potassium metastannate (K$_2$SnO$_3$) (Pnma), (100) in-plane biaxial strain of +1.5% by PBEsol → computed lowest direct bandgap 2.281 eV
beta-gallium monosulfide, (0001) in-plane biaxial strain of +2% by optB86b-vdW → computed lowest direct bandgap 1.063 eV [lab value: unstrained GaS (hexagonal layered, P63/mmc): smallest direct gap 3.1 eV]
SnSSe (Cm) by HSE06@PBE (remark: doubtful: the k-points may have missed a band edge, or a crossing of bands) → computed lowest direct bandgap 1.537 eV
α-tungstia (P4/nmm) by PBEsol → computed lowest direct bandgap 0.542 eV [lab value: WO3 (P21/c): smallest direct gap 3.5 eV (direct optical gap, photoelectrochemical)]